First-principles data

Crystal & Space group & System & Theory & Remark & Surface energy [J/m²] & observed \\
\hline
Nb5Cr4Fe & P4/mmm & (110) surface, 6.5 Å film & r2SCAN & - & 2.33 & - \\
ordered Mg0.2Cd0.8O & No. 82 & (100) facet, film 7.8 angstroms in thickness & SevenNet-l3i5 (machine-learned potential) & - & 1.35 & - \\
BaCuSe2 & P4/nmm & (001) surface, 9.4 Å film & rev-vdW-DF2 & doubtful: it includes the strain energy of another functional's geometry & 0.37 & - \\
CdAlSbS & No. 160 & (11-20) facet, film 10.6 angstroms in thickness & PET-OMat-S (machine-learned potential) & - & 0.36 & - \\
Ta & P63/mmc & (0001) surface, 13.7 Å film & r2SCAN+D3(BJ)+SOC & - & 4.13 & Ta (Im-3m): mean surface energy = 2.5 J/m² (solid-vapor, at the melting point) \\
DyFe4Si2 & No. 136 & (100) facet, film 10.4 angstroms in thickness & PBEsol & - & 2.36 & - \\
CdGePAs & No. 9 & (010) facet, film 8.2 angstroms in thickness & PBEsol & - & 0.64 & - \\
Pt5Cu & No. 12 & (100) facet, film 11.6 angstroms in thickness & optB88-vdW & doubtful: it includes the strain energy of another functional's geometry & 2.01 & - \\
Sc4FeGa3 & P4/mmm & (110) surface, 11.3 Å film & HSE06 & doubtful: it includes the strain energy of another functional's geometry & 1.60 & - \\
Zr2MoN3 & No. 12 & (100) facet, film 11.4 angstroms in thickness & HSE06 & doubtful: it includes the strain energy of another functional's geometry & 2.55 & - \\
LaRuIrGa2 & No. 119 & (100) facet, film 8.7 angstroms in thickness & MACE-MPA-0 (machine-learned potential) & - & 1.43 & - \\
La2FeAlO6 & No. 87 & (100) facet, film 8.1 angstroms in thickness & r2SCAN+rVV10 & not the ground state; doubtful: it includes the strain energy of another functional's geometry & 1.45 & - \\
Cs2SrSn2S4 & C2/m & (100) surface, 7.9 Å film & PET-OMat-S (machine-learned potential) & - & 0.11 & - \\
Nb4W3Mo2 & No. 164 & (10-10) facet, film 7.8 angstroms in thickness & r2SCAN & - & 3.22 & - \\
Zr2Nb2CN3 & No. 160 & (11-20) facet, film 7.9 angstroms in thickness & PBEsol & - & 2.90 & - \\
Ba2Sr2P2O & No. 139 & (100) facet, film 12.1 angstroms in thickness & SG4 & doubtful: it includes the strain energy of another functional's geometry & 0.78 & - \\
Sr2NiO3Cl & P4/nmm & (100) surface, 7.6 Å film & r2SCAN & - & 0.86 & - \\
V2NAs & P63/mmc & (11-20) surface, 4.6 Å film & PET-OMat-S (machine-learned potential) & - & 1.51 & - \\
RuGa2 & No. 70 & (001) facet, film 6.5 angstroms in thickness & PBEsol & - & 1.90 & - \\
YScIn2N4 & No. 99 & (110) facet, film 4.7 angstroms in thickness & PET-MAD-S 1.6+D3(BJ) (machine-learned potential) & - & 1.22 & - \\
Mn2FeCo & No. 160 & (11-20) facet, film 3.6 angstroms in thickness & r2SCAN & - & 2.03 & - \\
MnAuAg & No. 107 & (110) facet, film 11.7 angstroms in thickness & r2SCAN & doubtful: it includes the strain energy of another functional's geometry & 1.03 & - \\
RbIrTe2 & R-3m & (11-20) surface, 8.2 Å film & PBEsol & - & 0.61 & - \\
rhombohedral Po & - & (11-20) facet, film 11.9 angstroms in thickness & LDA & doubtful & 0.49 & - \\
Ni8N & No. 225 & (111) facet, film 12.3 angstroms in thickness & PBEsol & - & 2.25 & - \\
monoclinic ZrO2 & No. 14 & (110) facet, film 7.3 angstroms in thickness & r2SCAN+D3(BJ)-ATM & - & 1.57 & ZrO2 (monoclinic, P21/c): mean surface energy = 1.9 J/m² (surface enthalpy, derived from calorimetric data) \\
BaSrZnP2 & No. 36 & (100) facet, film 8.5 angstroms in thickness & r2SCAN & - & 0.84 & - \\
CuTiGe & P63mc & (11-20) surface, 4.1 Å film & HSE06 & doubtful: it includes the strain energy of another functional's geometry & 1.45 & - \\
Sc3As2 & No. 62 & (010) facet, film 7.7 angstroms in thickness & MACE-MPA-0 (machine-learned potential) & - & 1.35 & - \\
HfTi2N2 & Immm & (100) surface, 9.3 Å film & SOGGA & doubtful: it includes the strain energy of another functional's geometry & 3.20 & - \\
Ag3Cu & No. 129 & (001) facet, film 15.3 angstroms in thickness & r2SCAN & - & 1.01 & - \\
YAgS2 & No. 156 & (11-20) facet, film 10.0 angstroms in thickness & PET-OMat-S (machine-learned potential) & - & 0.53 & - \\